Experimentally, InGaO3 (β-Ga2O3 type, C2/m) has a band gap of 3.3 eV (approximate). At the MN15-L level, orthorhombic InGaO3 [Cmc2_1] shows a theoretical smallest direct gap of 2.541 eV.

According to PBEsol, monoclinic Rh3Ni7 [C2/m] has a density of states within about 0.2 eV of the Fermi level of 1.701 states/eV per atom, a spin polarisation near the Fermi level of -34.02 % and a largest spin moment on one atom of 0.644 μB.

According to r2SCAN, YPdMn [Pmma] (remark: not the ground state; doubtful) has an elastic Debye temperature of 275.2 K.

According to PBEsol, Eu3ScPt4 [P4/mmm] (remark: without LO-TO splitting) has a top optical phonon of 229 cm-1.

When WOCl2 (phase not stated) is measured, the formation enthalpy is -648 kJ/mol (298 K). According to LDA, monoclinic tungsten oxydichloride (WOCl2) [C2/m] (remark: doubtful: it includes the strain energy of another functional's geometry) has an energy of formation of -1.7 eV/atom.

At the optPBE-vdW level, rhombohedral Hf2ReMn3 [R-3m] shows a volume of 15 Å³/atom.

According to PBEsol, HfFeIr2Co2Al2 [P-4m2] has a net moment of 0.7 μB/atom.

According to TPSSh, monoclinic Cs2Al2Se3S [Pm] has an onset of strong absorption (10 per μm) of 4.933 eV, a reflectance at 589 nm of 11.37 %, a refractive index at 589 nm of 2.017, an extinction coefficient at 589 nm of 0.000, a refractive index at 193 nm of 2.709 and an extinction coefficient at 193 nm of 1.232.

At the r2SCAN level, tetragonal TaSbRh6 [P4/mmm] ([110] axis strained uniaxially by -1.2%) shows a mean transverse strain of 0.321 %.

At the PBEsol level, orthorhombic In3AlN2P2 [Pmm2] shows a density of states within about 0.2 eV of the Fermi level of 0.098 states/eV per atom.

According to r2SCAN, trigonal SrMnTeO6 [P312] has a hole mass (harmonic mean over directions) of 2.807 m_e, a shear modulus (Hill average) of 53.67 GPa, a Young's modulus (Hill average) of 138.5 GPa, an elastic constant C11 of 244.7 GPa, an elastic constant C12 of 105.9 GPa and an elastic constant C13 of 59.19 GPa.

At the r2SCAN level, orthorhombic Nb6Cr2Sn [Imm2] (biaxial ε∥ = +3%, (001) plane) shows a theoretical band gap of 0.0 eV.

At the r2SCAN level, monoclinic Si2CGe [Cm] (biaxial ε∥ = +0.75%, (001) plane) shows a density of states within about 0.4 eV of the Fermi level of 0.076 states/eV per atom, an energy relative to the unstrained cell of 1.275 meV/atom and a mean in-plane stress, positive in tension of 1.870 GPa.

According to EAM (force field), orthorhombic Ni5Al7 [Amm2] (remark: doubtful: it relaxed to a cell whose proportions differ from the given one's by over 8%) has a volume of 14 Å³/atom.

According to r2SCAN, rhombohedral ordered InAs0.5Sb0.5 [R3m] has a volume of 32 Å³/atom.

At the AM05 level, tetragonal RbCl2 [I4/mmm] (biaxial ε∥ = +1.5%, (110) plane) shows a theoretical band gap of 2.5 eV.